DFT results

non-crystalline SiO2 with 4.1 surface OH groups per square nanometer, reaction O-H* + SiH2I2 → O-SiHI2* + H2, 1.45 nm² slab cell, gas phase at 10 Pa; transition-state theory on ωB97M-V//r2SCAN+rVV10 (remark: r2SCAN+rVV10 missed its lab check on sticking probabilities; one patch of a glass that a learned potential made; the slab has a lower form; with estimated vibrations); log₁₀ of the net reaction rate per surface site (s⁻¹) at 150 °C, side reactions ignored: -11.0; log₁₀ of the net reaction rate per surface site (s⁻¹) at 250 °C, side reactions ignored: -9.1; log₁₀ of the net reaction rate per surface site (s⁻¹) at 350 °C, side reactions ignored: -7.8; log₁₀ of the net reaction rate per surface site (s⁻¹) at 450 °C, side reactions ignored: -6.9
non-crystalline Si3N4 with 4.3 surface NH2 and 4.3 surface NH per square nanometer, reaction [C2H3O2]* + Hf(NEtMe)4 → NEtMe* + [C2H3O2]Hf(NEtMe)3 (Hf(NEtMe)4 = tetrakis(ethylmethylamido)hafnium) at a full inhibitor layer of acetic acid (bound by AcOH + NH2* → C2H3O2* + NH3; 4.3 per nm²), 1.16 nm² slab cell, gas phase at 10 Pa; transition-state theory on ωB97M-V//r2SCAN+rVV10 (remark: not checked against measurements; crowded by its periodic images; from a constrained structure, not a true saddle; its edge-sharing tetrahedra may be unusually reactive; one patch of a glass that a learned potential made; the slab has a lower form; with estimated vibrations); log₁₀ of the net reaction rate per surface site (s⁻¹) at 150 °C, side reactions ignored: -24.1; log₁₀ of the net reaction rate per surface site (s⁻¹) at 250 °C, side reactions ignored: -20.8; log₁₀ of the net reaction rate per surface site (s⁻¹) at 350 °C, side reactions ignored: -18.5
non-crystalline Al2O3 with 7.2 surface OH groups per square nanometer, reaction nPrCOOH → C4H7O2* + H* (nPrCOOH = butanoic acid), 1.11 nm² slab cell, gas phase at 10 Pa; transition-state theory on ωB97M-V//r2SCAN+rVV10 (remark: r2SCAN+rVV10 missed its lab check on sticking probabilities; one patch of a glass that a learned potential made; other bonds change too; the product can fall back, so it assumes a further step that takes 1 s; the slab has a lower form); log₁₀ of the net reaction rate per surface site (s⁻¹) at 150 °C, side reactions ignored: 1.6; log₁₀ of the net reaction rate per surface site (s⁻¹) at 250 °C, side reactions ignored: 0.6; log₁₀ of the net reaction rate per surface site (s⁻¹) at 350 °C, side reactions ignored: -1.8; log₁₀ of the net reaction rate per surface site (s⁻¹) at 450 °C, side reactions ignored: -3.6
non-crystalline HfO2 with 6.7 surface OH groups per square nanometer, reaction O-H* + HfCp2Me2 → O-Hf(C5H5)Me2* + CpH (HfCp2Me2 = bis(cyclopentadienyl)dimethylhafnium) at a full inhibitor layer of butanethiol (bound by BuSH + OH* → C4H9S* + H2O; 3.3 per nm²), less one molecule per cell,, 1.19 nm² slab cell, gas phase at 10 Pa; transition-state theory on optB88-vdW//r2SCAN+rVV10 (remark: not checked against measurements; one patch of a glass that a learned potential made; with estimated vibrations); log₁₀ of the net reaction rate per surface site (s⁻¹) at 150 °C, side reactions ignored: -4.7; log₁₀ of the net reaction rate per surface site (s⁻¹) at 250 °C, side reactions ignored: -4.3; log₁₀ of the net reaction rate per surface site (s⁻¹) at 350 °C, side reactions ignored: -4.1
bare (0001) face of ruthenium, reaction Ru(EtCp)2 → C14H17Ru* + H* (by C-H scission; Ru(EtCp)2 = bis(ethylcyclopentadienyl)ruthenium) at a full inhibitor layer of ethanethiol (bound by EtSH → C2H5S* + ½ H2; 6.3 per nm²), less one molecule per cell,, 1.57 nm² slab cell, gas phase at 10 Pa; transition-state theory on optB88-vdW//r2SCAN+rVV10 (remark: not checked against measurements; an unconfirmed saddle; assumes that the H is carried off; with estimated vibrations); log₁₀ of the net reaction rate per surface site (s⁻¹) at 150 °C, side reactions ignored: -5.0; log₁₀ of the net reaction rate per surface site (s⁻¹) at 250 °C, side reactions ignored: -4.4; log₁₀ of the net reaction rate per surface site (s⁻¹) at 350 °C, side reactions ignored: -3.9
bare (110) face of tungsten, reaction CoCp(CO)2 → C7H4CoO2* + H* (by C-H scission; CoCp(CO)2 = dicarbonyl(cyclopentadienyl)cobalt), 1.13 nm² slab cell, gas phase at 10 Pa; transition-state theory on optB88-vdW//r2SCAN+rVV10 (remark: r2SCAN+rVV10 missed its lab check on sticking probabilities; assumes that the H is carried off; the adsorbed molecule has a nearly broken bond; with estimated vibrations); log₁₀ of the net reaction rate per surface site (s⁻¹) at 150 °C, side reactions ignored: 1.2; log₁₀ of the net reaction rate per surface site (s⁻¹) at 250 °C, side reactions ignored: 3.5; log₁₀ of the net reaction rate per surface site (s⁻¹) at 350 °C, side reactions ignored: 4.2; log₁₀ of the net reaction rate per surface site (s⁻¹) at 450 °C, side reactions ignored: 4.2